Q: What does RPBE//r²SCAN+rVV10 give for a neutral Si atom on Ge's site in H/Ge(001)-(2×1) (surface cell area 1.28 nm²) (remark: r2SCAN+rVV10 missed its lab check)?
A: The ΔE(9→6), negative when favorable is 0.00 eV.